Calculated properties

Within SevenNet-l3i5 (machine-learned potential), Cs3Ag2I (P4/mmm) (remark: without LO-TO splitting) is found to have a maximum zone-center phonon frequency (no LO-TO splitting) of 73 cm⁻¹.